Computed values

At the r2SCAN level, AgInZrS4 (space group Imma) shows an atomic volume of 22.7 A^3/atom.
According to r2SCAN, NbTiRbO5 (space group Pnma, orthorhombic) has an atomic volume of 14.6 A^3/atom.